Simulation summary

Crystal, Space group, Case, Functional, Remark, Result
"N vacancy near the Si3N4/GaN interface, polar faces of GaN", -, "3.9 Å into the GaN from interface 1, the Ga face, (0001), of GaN against Si3N4, at a site bonded to 4 Ga", HISS, one site in one model; shallow levels aren't counted, preferred charge state in the p-type limit (Fermi level at the GaN VBM) 3 e; stable charge q at the GaN conduction-band edge Fermi level position -1 e
bare TiN(100) surface, -, "dicarbonyl(methylcyclopentadienyl)(nitrosyl)molybdenum adsorbed on a full inhibitor layer of acetic acid (bound by AcOH → C2H3O2* + ½ H2; 5.6 per nm²), less one molecule per cell,, 1.78 nm² cell, gas at 10 Pa", transition-state theory on r²SCAN+rVV10, not checked against measurements; its electronic state is in doubt; with estimated vibrations, "log10 θ_eq of the intact molecule at 250 °C, neglecting reactions -3.6"
underdense amorphous InGaZnO4 of density 5.53 g/cm³, -, "Zn atom (with a share of the trapped electrons; neighbours O at 1.97 and 2.07 Å; H at 1.93 Å; nearest metal In at 2.64 Å; 1.93 Å from the defect) at an O vacancy holding one H (charge -1; as H on metal; the missing O was bonded to 1 Ga and 2 Zn; nearest metals Ga at 1.8 Å, Zn at 2.1 Å, Zn at 2.6 Å, In at 2.9 Å and Ga at 3.1 Å)", r2SCAN, "such values missed their lab check; a learned potential made the glass; the structure isn't a minimum in HSE06; it may ionize in a larger cell; metals trap two of the electrons, and in HSE06 such forms are almost never as stable as charge +1; includes a lasting rearrangement of the glass", nuclear quadrupole coupling constant C_Q of ⁶⁷Zn 27.2 MHz; electric field gradient asymmetry parameter 0.47
gas-phase reaction ZrHCl3 → ZrHCl2 + Cl, -, -, PBE0-D3(BJ), not checked against measurements, enthalpy of bond dissociation at 298 K 493.1 kJ/mol; reaction entropy at a temperature of 298 K and a pressure of 1 bar 144 J/(mol K)
"hydroxylated monoclinic HfO2(-111), with 2.3 terminal OH and 2.3 bridging OH per nm²", -, "surface Hf atom (bonded to 6 O, and to O of the adsorbate; 1.7 Å below the adsorbate-free surface's top heavy atom) beside the adsorbed product of the step O-HfCl3* + H2O → O-HfCl2(OH)* + HCl (earlier: HfCl4 binds at O-H and loses Cl as HCl), coverage 0.76 per nm²", HSE06 ΔSCF on r²SCAN+rVV10 geometries, "its lab check passed, but had no case like this; the product may have lower forms; less sure for a transition metal in a compound", ΔBE(Hf 4f7/2) vs. the substrate peak 0.09 eV
alpha-quartz SiO2, P3_221, "C substitutional on Si neighboring a F substitutional on O (C_Si–F_O), charge +1", r2SCAN, such values missed their lab check, "O 1s BE shift vs. defect-free bulk in the initial-state approximation (single atom 3.2 Å from the defect centre, higher-valued of 2 environments at this distance) 1.05 eV; initial-state Si 2p core-level binding energy shift relative to the pristine crystal for an atom 3.2 Å from the defect center 1.50 eV; initial-state Si 2p core-level binding energy shift relative to the pristine crystal for an atom 3.3 Å from the defect center 1.54 eV; initial-state O 1s core-level binding energy shift relative to the pristine crystal for an atom 3.5 Å from the defect center 0.80 eV; initial-state O 1s core-level binding energy shift relative to the pristine crystal for an atom 3.6 Å from the defect center 1.11 eV; initial-state O 1s core-level binding energy shift relative to the pristine crystal for an atom 3.8 Å from the defect center 0.73 eV"
"amorphous-phase Al2O3, θ(F) = 7.2 nm⁻²", -, "ligand transfer F* + HCl → Cl* + HF, which hands Cl to a top Al atom (originally bonded to 2 O and 2 F), 1.11 nm² cell", ωB97M-V//r²SCAN+rVV10, "r2SCAN+rVV10 missed its lab check on barriers; a lower path may exist; one patch of a glass that a learned potential made; the barrier may be largely the molecule's release from another site; the surface is metastable, as it has a lower form", "activation energy from the adsorbed state 0.87 eV; relative energy of the transition state, with the separated reactants as zero 0.29 eV; reverse barrier from the adsorbed products 0.53 eV; max_(i<j) (E_j − E_i) along the reaction path, including desorption 0.87 eV"
the reaction Ni(tmeda)* → Ni* + tmeda* on Ni(111), -, tmeda: tetramethylethylenediamine, optB88-vdW//rev-vdW-DF2, this method puts whole depositions too far uphill, reaction energy for separately adsorbed reactants and products 0.95 eV
bulk NiCl2, R-3m, etch reaction NiCl2(s) + 2 HCOOH(g) → Ni(HCOO)2(g) + 2 HCl(g), HSE06-D3(BJ)//r²SCAN+rVV10, only r2SCAN+rVV10 has a lab check's verdict; another spin state is close in energy, total reaction energy per atom removed 3.01 eV
beta-Si3N4, P6_3/m, "N monovacancy (V_N), on the N site with 3 Si neighbours at a mean 1.74 Å, net spin 1 μB at charge -2 and 0 μB at charge -3", DD-r²SCAN, "a lower electronic state was found; such barriers missed their lab check, and real ones can be far lower", "classical electron capture barrier at charge -2 from the configuration coordinate diagram 0.01 eV; activation barrier for capture of an electron at charge -2, Marcus model 0.01 eV"
ZB Al0.75Sc0.25N containing titanium dopants on 12.5% of cation sites and compensating cation vacancies at a site fraction of 4.17%, -, "stress-free, one quasi-random Al28Sc12Ti6N48 cell", r²SCAN+rVV10, -, ECN of Al 4.0; average bond distance of Al to its bonded neighbors 1.907 angstrom; ECN of Sc 3.9; average bond distance of Sc to its bonded neighbors 2.072 angstrom; ECN of Ti 3.7; average bond distance of Ti to its bonded neighbors 1.903 angstrom
atomic C on the Al/Sc-terminated Al3Sc(111) surface, -, "1.1 C atoms/nm², most stable site", rev-vdW-DF2, -, smallest of the three carbon vibration frequencies in the rigid-lattice approximation 280 cm⁻¹; frequency ν of the second stiffest of the three localized C modes with the host held fixed 552 cm⁻¹; highest of the three vibrational frequencies of C (host atoms fixed) 553 cm⁻¹